Computed values

## amorphous oxide with a metal composition of In:Ga:Zn = 2:1:2, O atom (bonded to 1 In, 1 Ga and 1 Zn; 3.73 Å from the defect) at an O vacancy holding one H (charge -1; as H on metal; the missing O was bonded to 2 In and 2 Zn; nearest metals In at 2.0 Å, Zn at 2.0 Å, In at 2.1 Å, Zn at 2.3 Å and Ga at 3.4 Å)
HSE06 on r2SCAN geometries results
remark: such values missed their lab check; a learned potential made the glass; it may ionize in a larger cell; metals trap two of the electrons, and in HSE06 such forms are almost never as stable as charge +1
¹⁷O quadrupole coupling constant (C_Q): 3.90 MHz

## amorphous gallium zinc oxide with an atomic Ga:Zn ratio of 5:1, O atom (bonded to 3 Ga and 1 Zn at 1.96 to 2.06 Å), defect-free, quenched sample 4
HSE06 on r2SCAN geometries results
remark: such values missed their lab check; a learned potential made the glass
¹⁷O quadrupole coupling constant (C_Q): -2.86 MHz

## amorphous oxide with a metal composition of In:Ga:Zn = 1:3:6, O atom (bonded to 1 Ga and 3 Zn; 3.70 Å from the defect) at interstitial H (charge +1; as a hydroxyl; nearest metals Zn at 2.4 Å, Zn at 2.4 Å, Zn at 2.5 Å, Ga at 2.6 Å and Zn at 2.6 Å)
HSE06 on r2SCAN geometries results
remark: such values missed their lab check; a learned potential made the glass
¹⁷O quadrupole coupling constant (C_Q): -4.46 MHz

## amorphous oxide with a metal composition of In:Ga:Zn = 1:1:2, O atom (of a hydroxyl; neighbours Zn at 2.10 Å (which has 4 O), Zn at 2.13 Å (4 O), In at 2.19 Å (5 O); H at 0.989 Å; 0.99 Å from the defect) at interstitial H (charge -1; as a hydroxyl; nearest metals Zn at 2.5 Å, Zn at 2.6 Å, Ga at 2.7 Å, In at 2.9 Å and Zn at 3.0 Å)
LAK on r2SCAN geometries results
remark: such values missed their lab check; a learned potential made the glass; metals trap two of the electrons, and in HSE06 such forms are almost never as stable as charge +1; includes a lasting rearrangement of the glass
¹⁷O quadrupole coupling constant (C_Q): -5.19 MHz
asymmetry parameter of the nuclear quadrupole interaction: 0.41

## amorphous Ga<sub>2</sub>O<sub>3</sub>, O atom (bonded to 3 Ga; 2.80 Å from the defect) at an O vacancy holding one H (charge -1; as H on metal; the missing O was bonded to 3 Ga; nearest metals Ga at 1.4 Å, Ga at 1.5 Å, Ga at 2.6 Å, Ga at 2.8 Å and Ga at 3.4 Å)
LAK on r2SCAN geometries results
remark: such values missed their lab check; a learned potential made the glass; the structure isn't a minimum in HSE06; metals trap two of the electrons
¹⁷O quadrupole coupling constant (C_Q): 6.38 MHz

## amorphous oxide with a metal composition of In:Ga:Zn = 2:3:1, O atom (bonded to 1 In, 1 Ga and 1 Zn; 3.62 Å from the defect) at an O vacancy holding two H (charge +2; as one H on metal and a hydroxyl; the missing O was bonded to 2 In and 1 Ga; nearest metals Ga at 1.8 Å, In at 2.1 Å, In at 2.5 Å, Ga at 2.9 Å and Zn at 3.1 Å)
LAK on r2SCAN geometries results
remark: such values missed their lab check; a learned potential made the glass; the sign means little, as η is near 1
¹⁷O quadrupole coupling constant (C_Q): -5.15 MHz

## amorphous indium zinc oxide with an atomic In:Zn ratio of 1:3, O atom (bonded to 2 In and 2 Zn; 3.84 Å from the defect) at an O vacancy (charge 0; the missing O was bonded to 3 In and 1 Zn; nearest metals In at 1.8 Å, In at 2.0 Å, Zn at 2.5 Å, In at 2.7 Å and In at 3.5 Å)
HSE06 on r2SCAN geometries results
remark: such values missed their lab check; a learned potential made the glass; it may ionize in a larger cell
¹⁷O quadrupole coupling constant (C_Q): 1.83 MHz

## amorphous indium gallium oxide with an atomic In:Ga ratio of 2:1, O atom (bonded to 2 In and 2 Ga; to 1 In and 2 Ga without the defect; 3.27 Å from the defect) at interstitial H (charge -1; as a hydroxyl; nearest metals Ga at 2.5 Å, In at 2.5 Å, In at 2.9 Å, In at 2.9 Å and Ga at 2.9 Å)
LAK on r2SCAN geometries results
remark: such values missed their lab check; a learned potential made the glass; metals trap two of the electrons, and in HSE06 such forms are almost never as stable as charge +1; includes a lasting rearrangement of the glass
¹⁷O quadrupole coupling constant (C_Q): -1.42 MHz

## amorphous In-Ga-Zn oxide (In:Ga:Zn = 1:4:1), O atom (bonded to 2 Ga and 1 Zn at 1.83 to 1.99 Å), defect-free, quenched sample 3
HSE06 on r2SCAN geometries results
remark: such values missed their lab check; a learned potential made the glass
¹⁷O quadrupole coupling constant (C_Q): 6.02 MHz

## amorphous oxide with a metal composition of In:Ga:Zn = 2:1:1, O atom (bonded to 2 In and 1 Zn; to 3 In and 1 Zn without the defect; 3.06 Å from the defect) at an O vacancy (charge +2; the missing O was bonded to 1 In and 2 Ga; nearest metals Ga at 1.7 Å, Ga at 2.2 Å, In at 2.3 Å, Zn at 3.1 Å and In at 3.3 Å)
LAK on r2SCAN geometries results
remark: such values missed their lab check; a learned potential made the glass; includes a lasting rearrangement of the glass
¹⁷O quadrupole coupling constant (C_Q): 1.66 MHz

## amorphous indium gallium oxide with an atomic In:Ga ratio of 1:2, O atom (bonded to 2 In and 1 Ga; 3.99 Å from the defect) at an O vacancy (charge +2; the missing O was bonded to 2 In and 1 Ga; nearest metals Ga at 2.0 Å, In at 2.1 Å, In at 2.5 Å, In at 3.0 Å and In at 3.2 Å)
HSE06 on r2SCAN geometries results
remark: such values missed their lab check; a learned potential made the glass
¹⁷O quadrupole coupling constant (C_Q): 5.25 MHz

## amorphous In-Zn oxide (In:Zn = 1:5), O atom (bonded to 3 In and 1 Zn; 3.37 Å from the defect) at an O vacancy (charge 0; the missing O was bonded to 1 In and 3 Zn; nearest metals Zn at 1.7 Å, In at 1.8 Å, Zn at 2.1 Å, Zn at 2.2 Å and Zn at 3.2 Å)
r2SCAN results
remark: such values missed their lab check; a learned potential made the glass; includes a lasting rearrangement of the glass
¹⁷O quadrupole coupling constant (C_Q): -1.84 MHz
asymmetry parameter of the nuclear quadrupole interaction: 0.52